Compound  Space group  Functional  Plasma frequency [eV]  vF,rms [×10⁵ m/s]  Bulk resistivity × electron mean free path [×10⁻¹⁶ Ω m²]  ħω_p,min [eV]  Maximum plasma frequency [eV]  Resistivity scaling figure of merit ρλ for the best axis [×10⁻¹⁶ Ω m²]
tetragonal MnFe2Rh3  P4/mmm  r²SCAN  4.80  7.82  20.0  4.61  4.90  19.0
Ba4RhAg  C2/c  r²SCAN  1.34  3.14  90.2  1.22  1.52  73.7